Calculated properties

ScWN3 (P21/m, monoclinic), (0 0 1)-oriented surface, 15.0 Å thick layer by DFT (PBEsol) -> surface energy 1.05 J/m2
CaMg2Ir (Cmcm, orthorhombic), (0 0 1)-oriented surface, 12.0 Å thick layer by DFT (PBEsol) -> surface energy 0.92 J/m2
FeCo2B (Pnma, orthorhombic), (0 1 0)-oriented surface, 9.8 Å thick layer by DFT (r2SCAN) -> surface energy 2.93 J/m2
FePt2Ni2 (R3m, rhombohedral), (11-20)-oriented surface, 5.3 Å thick layer by DFT (r2SCAN) -> surface energy 2.12 J/m2
HfTiN2 (P-3m1), (10-10) surface, 6.2 Å film by DFT-LDA (remark: doubtful: it includes the strain energy of another functional's geometry) -> surface energy 3.27 J/m2
KFeMo2O8 (P-3m1, trigonal), (10-10)-oriented surface, 9.8 Å thick layer by LDA+U (remark: doubtful: it includes the strain energy of another functional's geometry) -> surface energy 2.07 J/m2
Nb5Ir4Pd (P4/mmm), (110) surface, 8.0 Å film by DFT-LDA (remark: doubtful: it includes the strain energy of another functional's geometry) -> surface energy 3.23 J/m2
Hf2CuGe (P21/m, monoclinic), (0 1 0)-oriented surface, 3.7 Å thick layer by hybrid DFT (HSE06) (remark: doubtful: it includes the strain energy of another functional's geometry) -> surface energy 2.02 J/m2
Sr2PtIn6 (P-3m1, trigonal), (10-10)-oriented surface, 17.1 Å thick layer by HSEsol (remark: doubtful: it includes the strain energy of another functional's geometry) -> surface energy 0.62 J/m2
La2AsSb (P63/mmc, hexagonal), (11-20)-oriented surface, 4.4 Å thick layer by WC (remark: doubtful: it includes the strain energy of another functional's geometry) -> surface energy 0.85 J/m2
Mg3Y2Au4 (P-3m1, trigonal), (0001)-oriented surface, 9.5 Å thick layer by hybrid DFT (HSE06) (remark: doubtful: it includes the strain energy of another functional's geometry) -> surface energy 0.72 J/m2
SrGaSiH (P3m1), (11-20) surface, 4.2 Å film by PET-MAD-S 1.6 (machine-learned potential) -> surface energy 0.89 J/m2
CsRb4Br5 (Immm, orthorhombic), (0 1 0)-oriented surface, 10.4 Å thick layer by DFT-LDA (remark: doubtful: it includes the strain energy of another functional's geometry) -> surface energy 0.15 J/m2
LaIrPtSi2 (P4/nmm), (100) surface, 6.3 Å film by hybrid DFT (HSE06) (remark: doubtful: it includes the strain energy of another functional's geometry) -> surface energy 1.72 J/m2
Zr2TiN (P63/mmc), (10-10) surface, 11.0 Å film by hybrid DFT (HSE06) (remark: doubtful: it includes the strain energy of another functional's geometry) -> surface energy 2.23 J/m2
dihafnium nitride (P-3m1, trigonal), (10-10)-oriented surface, 11.1 Å thick layer by TM (remark: doubtful: it includes the strain energy of another functional's geometry) -> surface energy 2.99 J/m2
Ti8Ir2Ga (C2/m, monoclinic), (1 1 0)-oriented surface, 8.2 Å thick layer by DFT (PBEsol) -> surface energy 2.16 J/m2
Sc4O5 (I4/m, tetragonal), (0 0 1)-oriented surface, 4.3 Å thick layer by DFT (r2SCAN) -> surface energy 1.05 J/m2
Pt5Cu2Ga (Pbam, orthorhombic), (1 0 0)-oriented surface, 13.4 Å thick layer by hybrid DFT (HSE06) (remark: doubtful: it includes the strain energy of another functional's geometry) -> surface energy 1.90 J/m2
TiMo6 (Fmmm), (010) surface, 11.1 Å film by DFT-LDA (remark: doubtful: it includes the strain energy of another functional's geometry) -> surface energy 3.19 J/m2
Sc2Pt5Zn (Pbam, orthorhombic), (1 0 0)-oriented surface, 11.1 Å thick layer by DFT (PBEsol) -> surface energy 2.24 J/m2
Ta3V2C5 (C2/m, monoclinic), (1 0 0)-oriented surface, 8.9 Å thick layer by PET-OMAD-S (machine-learned potential) -> surface energy 3.51 J/m2
NiAl12 (Im-3, cubic), (0 0 1)-oriented surface, 11.2 Å thick layer by MACE-MPA-0 (machine-learned potential) -> surface energy 0.90 J/m2
HgZn2S3 (R3m), (11-20) surface, 7.8 Å film by DFT (PBEsol) -> surface energy 0.32 J/m2